Si dangling bond back-bonded to three C atoms near the Al<sub>2</sub>O<sub>3</sub>/4H-SiC(0001) interface, 0.8 Å into the 4H-SiC from interface 1, the Si face, (0001), of 4H-SiC against Al2O3, total charge 0, reaction: Si• + HF → Si-F + H | HSE06 (remark: one path at one site in one model; not checked against measurements) | reaction energy, ΔE: 0.22 eV
(111) face of silicon whose topmost atoms each carry a single hydrogen atom, surface Si atom (bonded to H and 2 Si, and to O of the adsorbate; 0.2 Å above the adsorbate-free surface's top heavy atom) beside reacted N2O (split into N2 (with no bond to the surface) and O (on Si)), surface coverage 0.87 nm⁻² | PBEsol ΔSCF on r2SCAN+rVV10 geometries (remark: other products may be lower) | silicon 2p3/2 ionisation energy referred to the adsorbate-free surface's vacuum level after calibration against a single measured line: 104.85 eV | silicon 2p3/2 core-electron binding energy shift (ΔCEBE) from the same level in the substrate: 0.73 eV
InMe2Cl adsorbed on α-cristobalite SiO2(101) with 4.9 single silanols per nm², intact molecule, surface coverage 0.61 nm^-2 | r2SCAN+rVV10 (remark: this method missed its lab check; counts from the monomer, though the vapour can be largely dimers) | adsorption energy (negative if bound): -1.25 eV
one Mo atom on free-standing monolayer 1H-MoS2 with three empty S columns about one ring, where it lands | r2SCAN+rVV10 (remark: this method missed its lab check) | magnitude of z relative to the sheet midplane: 1.39 angstrom